Calculated properties

Au2PdInSn4 in P2/m, +1.5% biaxial strain in the (001) plane; r²SCAN; density of electronic states g(E) within roughly 0.2 eV on either side of the Fermi level 0.406 states/eV per atom; E(ε) − E(0) 2.636 meV atom⁻¹; direction-averaged in-plane stress σ$_{ip}$ (positive for tension) 1.213 GPa
VNb$_{3}$N$_{4}$ in R$\bar{3}$m, P = 15 GPa; r²SCAN; density of electronic states g(E) within roughly 0.2 eV on either side of the Fermi level 0.531 states/eV per atom
PVSe$_{4}$ in P$\bar{6}$m2; PBE+D3(BJ); density of electronic states g(E) within roughly 0.2 eV on either side of the Fermi level 0.321 states/eV per atom; spin polarisation of the electronic states near the Fermi level -9.18 %; maximum local spin moment 0.885 μ_B
Hg$_{2}$Ca$_{2}$AsSb in P4mm, using the Na$_{2}$Ca$_{2}$AsSb cell parameters; GGA-PBE; density of electronic states g(E) within roughly 0.2 eV on either side of the Fermi level 0.567 states/eV per atom
TiNbVN3 in Imm2, +3% uniaxial strain along [100]; GGA-PBE; density of electronic states g(E) within roughly 0.2 eV on either side of the Fermi level 0.614 states/eV per atom; spin polarisation of the electronic states near the Fermi level 23.52 %; maximum local spin moment 0.894 μ_B; E(ε) − E(0) 9.287 meV atom⁻¹; σ (uniaxial, tension positive) 9.664 GPa
Hf$_{3}$Ru$_{2}$CoAs$_{3}$ in Amm2, +1.5% biaxial strain in (001), no Poisson relaxation; GGA-PBE; density of electronic states g(E) within roughly 0.2 eV on either side of the Fermi level 0.514 states/eV per atom; E(ε) − E(0) 8.963 meV atom⁻¹; direction-averaged in-plane stress σ$_{ip}$ (positive for tension) 6.061 GPa
In2Te3, sheet, +0.75% biaxial strain in its plane; revPBE; density of electronic states g(E) within roughly 0.2 eV on either side of the Fermi level 0.356 states/eV per atom
TiNbCo$_{4}$ in F$\bar{4}$3m; DFT-LDA; density of electronic states g(E) within roughly 0.2 eV on either side of the Fermi level 1.499 states/eV per atom; maximum local spin moment 0.000 μ_B
LaNi$_{4}$Cu in P$\bar{6}$m2, ε_[0001] = +1%, uniaxial; DFT-LDA; density of electronic states g(E) within roughly 0.2 eV on either side of the Fermi level 1.003 states/eV per atom; maximum local spin moment 0.000 μ_B
bcc sodium; AM05; density of electronic states g(E) within roughly 0.2 eV on either side of the Fermi level 0.466 states/eV per atom; average electron speed at the Fermi level 10.57 10⁵ m/s
AlNbAs$_{2}$Cl$_{2}$ in P2/m, P = 8 GPa; PBE+D3(BJ); density of electronic states g(E) within roughly 0.2 eV on either side of the Fermi level 0.459 states/eV per atom
Ta$_{3}$W$_{3}$N$_{4}$ in P4mm, ε_[110] = -0.5%, uniaxial; GGA-PBEsol; density of electronic states g(E) within roughly 0.2 eV on either side of the Fermi level 0.284 states/eV per atom; E(ε) − E(0) 0.633 meV atom⁻¹; σ (uniaxial, tension positive) -3.424 GPa
delta-vanadium nitride; DFT-LDA; density of electronic states g(E) within roughly 0.2 eV on either side of the Fermi level 0.817 states/eV per atom; average electron speed at the Fermi level 4.592 10⁵ m/s
ZrSnSe4, sheet, +2.4% biaxial strain in its plane; GGA-PBE; density of electronic states g(E) within roughly 0.2 eV on either side of the Fermi level 0.202 states/eV per atom
Pd2Ni5 in C2/m, no spin; AM05; density of electronic states g(E) within roughly 0.2 eV on either side of the Fermi level 2.914 states/eV per atom; total energy minus that of the run with ferromagnetic starting moments 60.10 meV per Ni atom
ScTaCO in P$\bar{6}$m2; TPSS; density of electronic states g(E) within roughly 0.2 eV on either side of the Fermi level 0.151 states/eV per atom